DFT (LDA) run on 2H-SiC (space group P63mc), nitrogen-for-carbon substitution (NC), substitution level 1/18 finished: lattice constant a = 3.057 Å, lattice constant c = 4.993 Å, mean distance from the doped site to its 4 nearest neighbours = 1.894 Å, change in volume per atom = -0.412 %
DFT-PBEsol run on WGeSi (space group I4mm) finished: lattice constant a = 3.256 Å, lattice constant c = 8.016 Å, density = 11.12 g/cm³, mean distance to the nearest neighbour = 2.631 Å, shortest distance between two atoms = 2.630 Å
DFT-PBEsol run on GeSiO4 (space group Cmmm), nitrogen-for-oxygen substitution (NO) (next to 2 Ge and 1 Si), doped with 6.25% nitrogen and biaxially strained by -1% in the (001) plane (tetragonal {001}) finished: lattice constant a = 6.001 Å, lattice constant b = 6.067 Å, lattice constant c = 2.813 Å, mean distance from the doped site to its 3 nearest neighbours = 1.845 Å, change in volume per atom = 0.414 %
DFT-PBEsol run on rock-salt TiN (space group Fm-3m), zirconium-for-titanium substitution (ZrTi), 25% Zr doping finished: lattice constant a = 4.316 Å, mean distance from the doped site to its 6 nearest neighbours = 2.158 Å, change in volume per atom = 8.035 %
DFT (r2SCAN) run on Cd2Hg3Se2Te3 (space group Cm) finished: lattice constant a = 15.04 Å, lattice constant b = 4.531 Å, lattice constant c = 11.09 Å
PBE+D3(BJ) run on Mo4S4SeTe3 (space group P3m1) finished: lattice constant a = 3.292 Å, lattice constant c = 25.53 Å
DFT (r2SCAN) run on Sn2STe (space group R-3m), selenium-for-sulfur substitution (SeS), substitution level 1/7 finished: lattice constant a = 4.326 Å, lattice constant c = 21.01 Å, mean distance from the doped site to its 6 nearest neighbours = 3.006 Å, change in volume per atom = 0.756 %
DFT-PBE run on Sn2Si3Ge5 (space group Cm) finished: lattice constant a = 13.63 Å, lattice constant b = 4.124 Å, lattice constant c = 10.11 Å
DFT (LDA) run on ScGaAlInO6 (space group R3) finished: lattice constant a = 5.114 Å, lattice constant c = 13.60 Å
DFT-PBEsol run on CSi2 (space group P3m1) finished: lattice constant a = 3.170 Å, lattice constant c = 8.667 Å
DFT-PBE run on AlTaO4 (space group I41md) finished: lattice constant a = 6.534 Å, lattice constant c = 5.960 Å, density = 7.098 g/cm³, mean distance to the nearest neighbour = 1.919 Å, shortest distance between two atoms = 1.901 Å [experimental value: AlTaO4 (alumotantite, Pbcn): density 7.47 g/cm³]
DFT-PBE run on PdNiBi2 (space group P-3m1) finished: lattice constant a = 4.240 Å, lattice constant c = 5.527 Å, density = 11.25 g/cm³, mean distance to the nearest neighbour = 2.761 Å, shortest distance between two atoms = 2.760 Å
PBE+D3(BJ) run on TaW2MoS8 (space group P-6m2) finished: lattice constant a = 3.190 Å, lattice constant c = 24.09 Å
DFT-PBE run on Ge4SSe2Te (space group R3m), arsenic-for-selenium substitution (AsSe) (site 1 of 2), substitution level 1/8 finished: lattice constant a = 3.968 Å, lattice constant c = 41.43 Å, mean distance from the doped site to its 3 nearest neighbours = 2.621 Å, change in volume per atom = -1.452 %
DFT-PBE run on Si4CGe3 (space group Pm), sulfur-for-carbon substitution (SC) (site 2 of 2), substitution level 1/4 finished: lattice constant a = 6.565 Å, lattice constant b = 3.881 Å, lattice constant c = 12.33 Å, mean distance from the doped site to its 4 nearest neighbours = 2.467 Å, change in volume per atom = 3.699 %
DFT (r2SCAN) run on MgCdS2 (space group R-3m) finished: lattice constant a = 3.772 Å, lattice constant c = 18.50 Å